Computed values

We ran PBE0-D3(BJ)//ωB97X-D3(BJ) on the gas-phase protolysis Ir(CH2CHCHCH2)Cp + HCOOH → Ir(CH2CHCHCH2)(HCOO) + CpH (remark: the same calculation in ωB97M-V missed its lab check on transition metals' reaction enthalpies) and found that its reaction enthalpy ΔHr (298 K) is 128.7 kJ/mol. When the gas-phase ligand exchange MoO2Br2 + Ga(CH3)3 → MoO2(CH3)Br + Ga(CH3)2Br is calculated with PBE0-D3(BJ)//ωB97X-D3(BJ) (remark: not checked against measurements), the reaction enthalpy ΔHr (298 K) is -34.3 kJ/mol. When the gas-phase reaction W(OH)3F3 + H2O → W(OH)4F2 + HF is calculated with PW6B95-D3(BJ)//ωB97X-D3(BJ) (remark: the same calculation in ωB97M-V missed its lab check on transition metals' reaction enthalpies), the reaction enthalpy ΔHr (298 K) is 31.3 kJ/mol. When gas-phase ligand exchange between HfH3Cl and SiH4 to form HfH4 and SiH3Cl is calculated with PW6B95-D3(BJ)//ωB97X-D3(BJ) (remark: not checked against measurements), the reaction enthalpy ΔHr (298 K) is 139.5 kJ/mol. We ran r²SCAN-D4//ωB97X-D3(BJ) on the gas-phase reaction Rh(C5H5)(C4H6) + HBr → Rh(CH2CHCHCH2)Br + C5H6 (remark: the same calculation in ωB97M-V missed its lab check on transition metals' reaction enthalpies) and found that its reaction enthalpy ΔHr (298 K) is 73.6 kJ/mol. When gas-phase ligand exchange between SiF4 and SiH2I2 to form SiF3I and SiH2FI is calculated with ωB97M-V//ωB97X-D3(BJ) (remark: not checked against measurements), the reaction enthalpy ΔHr (298 K) is 23.4 kJ/mol, the ΔGr at 1 bar and 100 °C is 15.7 kJ/mol, the ΔGr at 1 bar and 200 °C is 13.4 kJ/mol, the ΔGr at 1 bar and 300 °C is 11.0 kJ/mol and the ΔGr at 1 bar and 400 °C is 8.7 kJ/mol. We ran CCSD(T)//ωB97X-D3(BJ) on the gas-phase protolysis SiHClF2 + HF → SiHF3 + HCl and found that its reaction enthalpy ΔHr (298 K) is -60.2 kJ/mol. We ran PW6B95-D3(BJ)//ωB97X-D3(BJ) on the gas-phase reaction In(CH3)(OH)2 + H2O → In(OH)3 + CH4 and found that its reaction enthalpy ΔHr (298 K) is -31.7 kJ/mol. We ran ωB97M-V//ωB97X-D3(BJ) on the gas-phase ligand exchange Ni(tmeda)Cl2 + SiH2I2 → Ni(tmeda)ClI + SiH2ClI (tmeda: tetramethylethylenediamine) (remark: not checked against measurements) and found that its reaction enthalpy ΔHr (298 K) is -31.0 kJ/mol, its ΔGr at 1 bar and 100 °C is -33.3 kJ/mol, its ΔGr at 1 bar and 200 °C is -33.7 kJ/mol, its ΔGr at 1 bar and 300 °C is -34.1 kJ/mol and its ΔGr at 1 bar and 400 °C is -34.5 kJ/mol. We ran ωB97M-V//ωB97X-D3(BJ) on gas-phase ligand exchange between HfF4 and SiH2I2 to form HfF3I and SiH2FI (remark: not checked against measurements) and found that its reaction enthalpy ΔHr (298 K) is -16.6 kJ/mol, its ΔGr at 1 bar and 100 °C is -22.5 kJ/mol, its ΔGr at 1 bar and 200 °C is -24.0 kJ/mol, its ΔGr at 1 bar and 300 °C is -25.4 kJ/mol and its ΔGr at 1 bar and 400 °C is -26.7 kJ/mol. When the gas-phase ligand exchange Ni(CH2CHCH2)Cp + In(CH3)3 → Ni(CH3)Cp + In(CH2CHCH2)(CH3)2 is calculated with PW6B95-D3(BJ)//ωB97X-D3(BJ) (remark: not checked against measurements), the reaction enthalpy ΔHr (298 K) is 103.8 kJ/mol. We ran ωB97M-V//ωB97X-D3(BJ) on the gas-phase reaction WH3(O)Cl + H2 → WH4(O) + HCl (remark: this method missed its lab check on transition metals' reaction enthalpies) and found that its reaction enthalpy ΔHr (298 K) is 179.4 kJ/mol, its ΔGr at 1 bar and 100 °C is 169.3 kJ/mol, its ΔGr at 1 bar and 200 °C is 166.8 kJ/mol, its ΔGr at 1 bar and 300 °C is 164.6 kJ/mol and its ΔGr at 1 bar and 400 °C is 162.4 kJ/mol. We ran PW6B95-D3(BJ)//ωB97X-D3(BJ) on the insertion CoCl2(g) + SiF2(g) → Co(SiClF2)Cl(g) (remark: the same calculation in ωB97M-V missed its lab check on transition metals' reaction enthalpies; a ground state's spin is unsure) and found that its reaction enthalpy ΔHr (298 K) is -88.8 kJ/mol. When gas-phase ligand exchange between WH(O)F3 and AlH3 to form WH2(O)F2 and AlH2F is calculated with CCSD(T)//ωB97X-D3(BJ) (remark: not checked against measurements), the reaction enthalpy ΔHr (298 K) is -79.2 kJ/mol. When the gas-phase ligand exchange Ga(CH3)3 + Al(N(CH3)2)3 → Ga(N(CH3)2)(CH3)2 + Al(N(CH3)2)2(CH3) is calculated with ωB97M-V//ωB97X-D3(BJ) (remark: not checked against measurements), the reaction enthalpy ΔHr (298 K) is 13.6 kJ/mol, the ΔGr at 1 bar and 100 °C is 8.4 kJ/mol, the ΔGr at 1 bar and 200 °C is 6.7 kJ/mol, the ΔGr at 1 bar and 300 °C is 4.9 kJ/mol and the ΔGr at 1 bar and 400 °C is 3.1 kJ/mol. We ran ωB97M-V//ωB97X-D3(BJ) on the gas-phase ligand exchange GaF3 + Si(CH3)3(N(CH3)2) → Ga(N(CH3)2)F2 + SiF(CH3)3 (remark: not checked against measurements) and found that its reaction enthalpy ΔHr (298 K) is -75.1 kJ/mol, its ΔGr at 1 bar and 100 °C is -76.2 kJ/mol, its ΔGr at 1 bar and 200 °C is -76.5 kJ/mol, its ΔGr at 1 bar and 300 °C is -76.8 kJ/mol and its ΔGr at 1 bar and 400 °C is -77.1 kJ/mol. When the gas-phase ligand exchange WBr5 + AlH(CH3)2 → WHBr4 + Al(CH3)2Br is calculated with CCSD(T)//ωB97X-D3(BJ) (remark: not checked against measurements; strong spin-orbit coupling is left out), the reaction enthalpy ΔHr (298 K) is -92.8 kJ/mol. When the gas-phase protolysis Mo(NH2)3Cl + NH3 → Mo(NH2)4 + HCl is calculated with PBE0-D3(BJ)//ωB97X-D3(BJ) (remark: the same calculation in ωB97M-V missed its lab check on transition metals' reaction enthalpies), the reaction enthalpy ΔHr (298 K) is 94.4 kJ/mol. When the gas-phase ligand exchange Sb(N(CH3)2)3 + Si2H6 → SbH(N(CH3)2)2 + CH3N(CH3)SiH2SiH3 is calculated with PBE0-D3(BJ)//ωB97X-D3(BJ) (remark: not checked against measurements), the reaction enthalpy ΔHr (298 K) is -26.0 kJ/mol. When the gas-phase silylation Sc(N(CH3)2)3 + Si2H6 → Sc(N(CH3)2)2(SiH3) + SiH3N(CH3)2 is calculated with PBE0-D3(BJ)//ωB97X-D3(BJ) (remark: not checked against measurements), the reaction enthalpy ΔHr (298 K) is 43.9 kJ/mol. We ran r²SCAN-D4//ωB97X-D3(BJ) on the gas-phase reaction Si(CH3)3(OH) + H2O → Si(CH3)2(OH)2 + CH4 and found that its reaction enthalpy ΔHr (298 K) is -119.3 kJ/mol. We ran CCSD(T)//ωB97X-D3(BJ) on the oxidative addition reaction CoCl2 + CH3OH → CoH(CH3O)Cl2 in the gas phase (remark: the same calculation in ωB97M-V missed its lab check on transition metals' reaction enthalpies; a large T1 diagnostic; a species has a lower, rearranged form; a species is a high-lying doublet, not what would really form) and found that its reaction enthalpy ΔHr (298 K) is 166.1 kJ/mol. When the gas-phase ligand exchange Hf(N(CH3)2)4 + Al(CH3)2Cl → Hf(N(CH3)2)3Cl + Al(N(CH3)2)(CH3)2 is calculated with ωB97M-V//ωB97X-D3(BJ) (remark: not checked against measurements), the reaction enthalpy ΔHr (298 K) is -42.3 kJ/mol, the ΔGr at 1 bar and 100 °C is -36.4 kJ/mol, the ΔGr at 1 bar and 200 °C is -35.5 kJ/mol, the ΔGr at 1 bar and 300 °C is -34.8 kJ/mol and the ΔGr at 1 bar and 400 °C is -34.1 kJ/mol. When the gas-phase ligand exchange Ta(N(CH3)2)5 + BH3 → TaH(N(CH3)2)4 + BH2N(CH3)2 is calculated with PBE0-D3(BJ)//ωB97X-D3(BJ) (remark: not checked against measurements), the reaction enthalpy ΔHr (298 K) is -109.2 kJ/mol.